Computed values

Compound & System & Functional & Remark & Result \\
\hline
the gas-phase dissociative electron attachment e⁻ + AlCl2(NMe2) → AlCl(NMe2)⁻ + Cl & - & PBE0-D3(BJ)//ωB97X-D3(BJ) & not checked against measurements & thermodynamic threshold (T = 0 K) 3.31 eV \\
amorphous In-Ga-Zn-O (In:Ga:Zn = 2:1:3) & Zn atom (bonded to 4 O; to 5 O without the defect; 2.02 Å from the defect) at an O vacancy (charge 0; the missing O was bonded to 1 In, 2 Ga and 1 Zn; nearest metals Ga at 1.5 Å, In at 1.9 Å, Zn at 2.0 Å, Ga at 2.4 Å and In at 3.2 Å) & r2SCAN meta-GGA & such values missed their lab check; a learned potential made the glass & C_Q(⁶⁷Zn) 13.1 MHz; asymmetry parameter η of the electric field gradient tensor 0.25 \\